DFT results

α-AlF3(01-12) at its sixfold site, reaction Al(HCOO)3* → Al vacancy + Al(HCOO)3(g) at a top Al atom (originally bonded to 6 F), 1.92 nm² cell by HSE06-D3(BJ)//r²SCAN+rVV10 (remark: not checked against measurements; a state may be metastable) => energy to desorb the etch product 6.07 eV